Simulation summary

| compound | space group | system | method | remark | result |
|---|---|---|---|---|---|
| Zr8Co2NiPt | P422 | - | AM05 | - | DOS within ~0.4 eV of E$_{F}$ 1.203 states/eV per atom |
| HfSbBi | No. 129 | - | optB88-vdW | - | DOS within ~0.4 eV of E$_{F}$ 0.379 states/eV per atom |
| TiNbC | Cm | - | HISS | - | DOS within ~0.4 eV of E$_{F}$ 0.459 states/eV per atom |
| ordered Hf$_{0.5}$Zr$_{0.5}$PtSe$_{2}$Te$_{2}$ | No. 12 | - | HSE12 | - | DOS within ~0.4 eV of E$_{F}$ 0.121 states/eV per atom |
| WOCl$_{3}$ | No. 63 | - | r2SCAN+rVV10 | - | DOS within ~0.4 eV of E$_{F}$ 0.576 states/eV per atom; highest Gamma-point phonon wavenumber of the calculated cell 753.8 1/cm |
| WS$_{3}$ | No. 191 | - | HSE06 | - | DOS within ~0.4 eV of E$_{F}$ 0.344 states/eV per atom |
| ScTiB$_{4}$ | No. 191 | (2,2) superlattice | TM | - | DOS within ~0.4 eV of E$_{F}$ 0.226 states/eV per atom |
| MnCo$_{3}$Se$_{4}$ | No. 215 | - | PBEsol | - | DOS within ~0.4 eV of E$_{F}$ 0.882 states/eV per atom; degree of spin polarisation around E$_{F}$ -4.28 %; G$_{VRH}$ 17.42 GPa; E$_{Hill}$ 47.67 GPa; elastic constant C$_{11}$ 99.12 GPa; elastic constant C$_{12}$ 40.93 GPa |
| 1T-PtTe$_{2}$ | - | - | LDA | - | DOS within ~0.4 eV of E$_{F}$ 0.401 states/eV per atom |
| TiCu$_{2}$ | No. 191 | - | HISS | - | DOS within ~0.4 eV of E$_{F}$ 0.545 states/eV per atom |
| FeRuPt4 | Cmmm | - | BEEF-vdW | - | DOS within ~0.4 eV of E$_{F}$ 1.008 states/eV per atom; degree of spin polarisation around E$_{F}$ 1.47 %; largest single-site spin moment (m$_{max}$) 3.112 μB; mixing enthalpy with respect to I4/mmm RuPt$_{2}$ and I4/mmm FePt$_{2}$ 5.871 meV/atom |
| V3PdAu | Fmm2 | - | HISS | - | DOS within ~0.4 eV of E$_{F}$ 0.508 states/eV per atom |
| Ti$_{2}$ZrVGe$_{2}$ | No. 115 | - | LDA | - | DOS within ~0.4 eV of E$_{F}$ 0.833 states/eV per atom |
| FeC$_{2}$ | No. 58 | fixed FeN$_{2}$ cell | r2SCAN | doubtful: it relaxed to a cell whose proportions differ from the given one's by over 8% | DOS within ~0.4 eV of E$_{F}$ 0.550 states/eV per atom; degree of spin polarisation around E$_{F}$ -33.72 %; highest Gamma-point phonon wavenumber of the calculated cell 1455 1/cm; largest single-site spin moment (m$_{max}$) 1.909 μB |
| AgCuSb | No. 216 | - | r2SCAN-L | - | DOS within ~0.4 eV of E$_{F}$ 0.391 states/eV per atom |
| Rh$_{3}$Cu$_{6}$InSn$_{2}$ | No. 12 | applied [010]–[100] shear of +4.5% | WC | - | DOS within ~0.4 eV of E$_{F}$ 0.380 states/eV per atom |
| CrC$_{4}$ | No. 128 | - | PBEsol | - | DOS within ~0.4 eV of E$_{F}$ 0.366 states/eV per atom; degree of spin polarisation around E$_{F}$ 33.81 %; highest Gamma-point phonon wavenumber of the calculated cell 1522 1/cm; largest single-site spin moment (m$_{max}$) 2.286 μB |
| Ta2CrMn3 | R-3m | - | vdW-DF-cx | - | DOS within ~0.4 eV of E$_{F}$ 1.257 states/eV per atom; degree of spin polarisation around E$_{F}$ 7.94 %; largest single-site spin moment (m$_{max}$) 0.874 μB |
| Ti$_{2}$CoNi$_{3}$Al$_{6}$ | No. 107 | - | r2SCAN | - | DOS within ~0.4 eV of E$_{F}$ 0.596 states/eV per atom; highest Gamma-point phonon wavenumber of the calculated cell 372.7 1/cm; mixing enthalpy with respect to P4/mmm TiNi$_{2}$Al$_{3}$ and P4/mmm TiCo$_{2}$Al$_{3}$ 10.98 meV/atom |
| RuPt$_{2}$ | No. 12 | - | HSEsol | - | DOS within ~0.4 eV of E$_{F}$ 0.831 states/eV per atom |
| YSc2InN | P4/mmm | - | r2SCAN | - | DOS within ~0.4 eV of E$_{F}$ 0.475 states/eV per atom |
| Ti2Ni3Pd3 | C222 | - | PBEsol | doubtful: it relaxed to a cell whose proportions differ from the given one's by over 8% | DOS within ~0.4 eV of E$_{F}$ 0.908 states/eV per atom; G$_{VRH}$ 85.07 GPa; E$_{Hill}$ 224.3 GPa; highest Gamma-point phonon wavenumber of the calculated cell 267.7 1/cm; mixing enthalpy with respect to I4/mmm TiPd$_{3}$ and I4/mmm TiNi$_{3}$ 39.81 meV/atom; Poisson's ratio (Voigt–Reuss–Hill average) 0.318 |
| Ta$_{2}$VC$_{3}$ | No. 129 | fixed Ta$_{2}$NbC$_{3}$ cell | r2SCAN+SOC | - | DOS within ~0.4 eV of E$_{F}$ 0.442 states/eV per atom |
| Sr$_{3}$Ca$_{3}$Pt$_{3}$Ag$_{2}$Au | No. 5 | under biaxial strain of +2.4% in the (100) plane | r2SCAN | - | DOS within ~0.4 eV of E$_{F}$ 0.389 states/eV per atom; strain energy E$_{s}$ 8.789 meV/atom; avg. in-plane stress (+ = tension) 2.111 GPa |
| SnGeSi$_{4}$ | No. 156 | uniaxial strain ∥ [0001]: +0.8% | PBEsol+SOC | - | DOS within ~0.4 eV of E$_{F}$ 0.106 states/eV per atom |
| VNbWC3 | I4mm | - | r2SCAN | - | DOS within ~0.4 eV of E$_{F}$ 0.492 states/eV per atom; highest Gamma-point phonon wavenumber of the calculated cell 748.3 1/cm |
| Ta$_{2}$Nb$_{3}$HfC$_{6}$ | No. 156 | - | HSEsol | - | DOS within ~0.4 eV of E$_{F}$ 0.269 states/eV per atom |
| ordered Hf$_{0.25}$Ti$_{0.25}$Zr$_{1.5}$Pd | No. 107 | - | r2SCAN | - | DOS within ~0.4 eV of E$_{F}$ 0.692 states/eV per atom; highest Gamma-point phonon wavenumber of the calculated cell 238.8 1/cm; mixing enthalpy with respect to P4mm HfZr$_{3}$Pd$_{2}$ and P4mm TiZr$_{3}$Pd$_{2}$ 3.940 meV/atom |
| AlB6N4P3 | R3m | +3% biaxial strain in the (0001) plane | GFN1-xTB (tight binding) | - | DOS within ~0.4 eV of E$_{F}$ 0.021 states/eV per atom; strain energy E$_{s}$ 22.91 meV/atom; avg. in-plane stress (+ = tension) 12.53 GPa |
| SrMo$_{2}$Ge$_{2}$C | No. 123 | - | BEEF-vdW | - | DOS within ~0.4 eV of E$_{F}$ 0.511 states/eV per atom |
| TaIrRhZn | No. 44 | - | HSE06 | - | DOS within ~0.4 eV of E$_{F}$ 0.233 states/eV per atom |
| Fe$_{3}$Ge | No. 223 | - | r2SCAN | doubtful: two programs disagree under PBEsol | DOS within ~0.4 eV of E$_{F}$ 0.427 states/eV per atom |